Computed values

gas-phase dissociation InCl(NMe3)⁺ → In(NMe3) + Cl⁺ by ωB97M-V//ωB97X-D3(BJ) (remark: not checked against measurements) => 0 K dissociation energy 9.84 eV
gas-phase reaction La(OMe)3 + NH3 → La(NH2)(OMe)2 + MeOH by ωB97M(2)//PBE0-D3(BJ) (remark: not checked against measurements) => enthalpy of reaction at 298 K 87.1 kJ mol⁻¹
perovskite SrHfO3 with 4 Ba for Sr in 8 formula units, one quasi-random cell, stress-free, space group Pmm2, pseudocubic axes a ≤ b ≤ c by GGA-PBEsol (remark: not checked against measurements) => a-axis length 4.108 angstrom, lattice constant b 4.111 angstrom, c-axis lattice constant 4.134 angstrom, formula-unit volume 69.80 Å3, mean interoctahedral B–X–B bond angle 164.0 degrees
diamond-cubic Ge in Fd-3m, Fe on Ge's site, net spin 2 μB at charge 0 and 3 μB at charge -1, in a metastable form at charge -1 by HISS (remark: the spin is unsure; may be a broken-symmetry spin state; such values missed their lab check) => emission FWHM at 0 K for hole capture in charge state -1 0.04 eV
non-crystalline In–Ga–Zn oxide with [In]:[Ga]:[Zn] = 4:1:1, In atom (bonded to 5 O and 1 H; to 6 O without the defect; 1.89 Å from the defect) at an O vacancy holding one H (charge -1; as H on metal; the missing O was bonded to 3 In and 1 Ga; nearest metals In at 1.6 Å, In at 1.7 Å, In at 2.5 Å, In at 3.3 Å and In at 3.4 Å) by r²SCAN (remark: such values missed their lab check, which had only other elements; a learned potential made the glass; it may ionize in a larger cell; metals trap two of the electrons, and in HSE06 such forms are almost never as stable as charge +1) => ¹¹⁵In C_Q 121 MHz, asymmetry ηQ of the quadrupole coupling tensor 0.75
a parallel bilayer of H-MoTe2 with its upper layer shifted 1/6 of the cell's long diagonal from AbA AbA stacking, under a vertical pressure of 2 GPa, sites lettered from the bottom, anions in capitals, AbA BcB is at 1/3 by r2SCAN+rVV10 (remark: not checked against measurements) => ΔH relative to AbA BcB 105.94 meV per unit cell, distance from the top atomic plane of the lower layer to the bottom atomic plane of the upper layer 3.681 angstrom, out-of-plane potential difference (top minus bottom, in vacuum) -15.8 mV
O vacancy near the interface between monoclinic HfO2(001) and amorphous SiO2, HfO2 on top, 2.2 Å into the amorphous SiO2 from interface 1, total charge 0, reaction: among the atoms of Si-Si + HF, a step that breaks Hf-F, O-Si, Si-F, Si-O and Si-H and forms Si-H and Si-F by r²SCAN (remark: one path at one site in one model; a more direct path may be much lower; only H's modes are counted, with one too many at the saddle; not checked against measurements) => ZPE(TS) − ZPE(initial state), H isotope -0.003 eV, zero-point vibrational energy (ZPVE) correction to the forward barrier height, deuterium case -0.002 eV, ΔZPE‡_rev (H) -0.014 eV, ZPE correction to the reverse activation energy (D) -0.010 eV, ΔE_ZPE (reaction, H) 0.011 eV, reaction-energy shift from zero-point motion for ²H 0.008 eV
bare tungsten(110), reaction PC4H11O3* → PC4H10O2* + HO* at a full inhibitor layer of butylphosphonic acid (bound by BuPO3H2 → PC4H10O3* + ½ H2; 5.4 per nm²), 1.48 nm² cell by transition-state theory on r2SCAN+rVV10 (remark: this method missed its lab check on layers' densities and losses; an unconfirmed saddle; faster ways of decomposing weren't searched; other bonds change too; the initial surface has a lower form; the product can fall back, so it assumes a further step that takes 1 s; the products may lie far above their lowest places; with estimated vibrations) => log10 of the site-normalized net reaction rate in s⁻¹ at 150 °C, with competing channels neglected 0.9, log10 of the site-normalized net reaction rate in s⁻¹ at 250 °C, with competing channels neglected 0.8, log10 of the site-normalized net reaction rate in s⁻¹ at 350 °C, with competing channels neglected 0.7, log10 of the site-normalized net reaction rate in s⁻¹ at 450 °C, with competing channels neglected 0.6
H–Si(100)(2×1) with one Si–H bond per dimer atom, C atom (in C2H6Al; bonded to 3 H and Al; one of 2 alike) of reacted AlHMe2 (inserted into a surface Si-Si bond), coverage 0.85 per nm² by HSE06 ΔSCF on r2SCAN+rVV10 geometries (remark: its lab check passed, but had no case like this; other products may be lower) => C 1s BE (vs. E_vac of the adsorbate-free surface, one-point calibration to experiment) 288.03 eV
a-HfO2 (6.7 OH/nm²), reaction O-[C4H12NSi]* + HfCp(NMe2)3 → O-Hf(C5H5)(NMe2)2* + [C4H12NSi]NMe2 (HfCp(NMe2)3 = (cyclopentadienyl)tris(dimethylamido)hafnium) at a full inhibitor layer of bis(dimethylamino)dimethylsilane (bound by SiMe2(NMe2)2 + H* → SiC4H12N* + C2H7N; 1.7 per nm²), less one molecule per cell,, 1.19 nm² cell, gas at 10 Pa by transition-state theory on HSE06-D3(BJ)//r2SCAN+rVV10 (remark: not checked against measurements; from a constrained structure, not a true saddle; one patch of a glass that a learned potential made; with estimated vibrations) => common logarithm of the forward reaction rate coefficient (per second, from the adsorbed state) at 250 °C -13.4
reactant complex of the gas-phase reaction Ru(C2H5)Cp(CO)2 + cyclo[OSiH2OSiH2OSiH2OSiH2] → Ru(OSiH2OSiH2OSiH2OSiH2CH2CH3)Cp(CO)2, singlet; second reactant: a molecular model of a siloxane ring of four Si; surface modeled: silica by PW6B95-D3(BJ)//ωB97X-D3(BJ) (remark: not checked against measurements) => enthalpy minus the summed enthalpies of the isolated reactants, all at 298 K -31.3 kJ mol⁻¹
SiBrI2 adsorbed on Si-terminated TiSi(210) (axes b < c < a) by r2SCAN+rVV10//rev-vdW-DF2 (remark: the same calculation in rev-vdW-DF2 missed its lab check; some starts fell apart, so it may be short-lived) => formation energy referenced to gas-phase HBr, SiH4, HI and H2 -4.32 eV
amorphous InGaZnO4 generated with a cooling rate of 270 K/ps, O atom (neighbours Ga at 1.87 Å (which has 4 O), Ga at 1.88 Å (4 O), In at 2.13 Å (4 O)), defect-free, quenched sample 1 by r2SCAN ΔSCF (remark: not checked against measurements; a learned potential made the glass) => EB(O 1s) − ⟨EB(O 1s, defect-free film)⟩ 0.79 eV
surface reaction SiF(CH3)3_ads → SiF(CH3)2_ads + CH3_ads over Ru(0001) by rev-vdW-DF2 (remark: not checked against measurements) => ΔE of reaction with adsorbates at infinite separation -0.85 eV
one extra H2O molecule (intact or dissociated into two OH groups) in amorphous In-Ga-Zn-O (In:Ga:Zn = 2:1:3), at a site beside a void where it rests at charge 0 as two hydroxyls, with O bonded to Zn at 2.01 Å, In at 2.18 Å, In at 2.30 Å, and O bonded to Zn at 1.92 Å, In at 2.13 Å by r²SCAN (remark: a learned potential made the glass; not checked against measurements, and a related check on crystals missed; one site in one model) => energy change on splitting the molecule into two hydroxyl groups -0.80 eV
beta-Si3N4, point defect Ge_N, charge -2, spin 1/2, on the N site with 3 Si at a mean 1.74 Å, about Cs symmetry, nucleus: Ge with 3 Si at 2.19 to 2.22 Å, part of the defect, 2.19 Å from the atom with the most spin by HSE (remark: this charge is never the stable one; the isotropic part lacks core polarization) => isotropic hyperfine coupling A_iso of the ⁷³Ge nucleus 2.21 MHz, ⁷³Ge axial hyperfine parameter b (defined by A∥ = a + 2b) 0.21 MHz
GeSi3 in No. 115, point defect Mn_i, an ordered alloy, in the growth that favours it most, with chemical potentials relative to the elements of -0.83 eV for Mn by r2SCAN with HSE06 band edges (remark: a lower state may be missing; not checked against measurements) => charge-state +2 formation energy (EF at the VB maximum) 1.60 eV, charge-state +1 formation energy (EF at the VB maximum) 1.86 eV, charge-state 0 formation energy (EF at the VB maximum) 2.60 eV, midgap formation energy 2.32 eV
dissociative ionization of gaseous B(SiH3)3 to B(SiH3)2⁺ + SiH3 + 2e⁻ by electron impact by r2SCAN-D4//ωB97X-D3(BJ) (remark: not checked against measurements) => thermochemical reaction threshold ΔE(0 K) 10.69 eV
substitutional Zn at the Ti site 4.0 Å below the Al-terminated Al3Ti(110) surface by r2SCAN+rVV10 on rescaled rev-vdW-DF2 geometries (remark: the same calculation in rev-vdW-DF2 missed its lab check on pure metals) => Zn_Ti defect formation energy with chemical potentials from solid Zn and solid Ti 1.95 eV
a-SiO2 (4.1 OH/nm²), reaction BuCCH → C6H10(HO)* (in which the surface's Si-O bond parts, with what it took from the surface in brackets; BuCCH = 1-hexyne), 1.45 nm² cell, gas at 10 Pa by transition-state theory on rev-vdW-DF2//r2SCAN+rVV10 (remark: this method missed its lab check on sticking probabilities; one patch of a glass that a learned potential made; the slab has a lower form; with estimated vibrations) => log10 of the site-normalized net reaction rate in s⁻¹ at 150 °C, with competing channels neglected -17.7, log10 of the site-normalized net reaction rate in s⁻¹ at 250 °C, with competing channels neglected -14.6, log10 of the site-normalized net reaction rate in s⁻¹ at 350 °C, with competing channels neglected -12.5, log10 of the site-normalized net reaction rate in s⁻¹ at 450 °C, with competing channels neglected -11.0
perovskite SrHfO3 with 1 Hf replaced by Al and 1 O by F in a supercell of 8 formula units, lowest arrangement found, stress-free, space group P1, pseudocubic axes a ≤ b ≤ c, single domain at 0 K and fixed strain by r2SCAN+rVV10 with PBEsol's Born charges and ε∞ (remark: not checked against measurements) => ΔD/(ε0 ΔE) along c between E = ±1 MV/cm 29.9, field-induced polarization at 1 MV/cm along c (stiffer field polarity) 2.56 μC/cm2, stored energy density at 1 MV/cm along c (stiffer field polarity) 1.27 J/cm³, field-induced polarisation along c at 1 MV/cm, softer sense 2.56 μC/cm2, c-axis energy storage density (ESD) at 1 MV/cm for the softer polarity 1.28 J/cm³
Co(CO)3(NO) on clean Ir(111), coverage 0.98 per nm², intact by r2SCAN+rVV10 (remark: this method missed its lab check; at best metastable, as a reacted form is lower in r2SCAN+rVV10) => adsorption energy (negative if bound) -3.69 eV
NbAl3 in No. 139, D022 structure, in tension along [110], other stresses relaxed by r²SCAN => shortest interatomic distance d(Nb–Al) at the highest stress for pairs that were neighbours before straining 2.68 angstrom, maximum Nb–Al bond length at peak stress (bonds as defined in the unstrained crystal) 3.25 angstrom, minimum Al–Al distance at maximum stress among atoms that are neighbors in the unstrained crystal 2.68 angstrom, longest Al–Al bond length at peak stress (bonds as defined in the unstrained crystal) 3.25 angstrom
Ti substituting for Si at the metastable form of the coincidence interface of C54 TiSi2(001) with N-terminated wurtzite AlN(000-1), one antisite atom per 0.79 nm², matched at 4:9 surface cells, rotated by 0.1°, AlN strained by 2.5% and 1.9%, with a the shortest axis and c the longest by RPBE (remark: the same calculation in r2SCAN missed its lab check; an idealized interface, with no sites tried inside the AlN; the clean interface may be only metastable; the fracture surfaces are metastable; the conductor would break within itself first; includes a transfer of charge that parted faces wouldn't have) => Rice–Wang ΔW_sep per antisite atom (AlN fracture surface, < 0 embrittling) -3.62 eV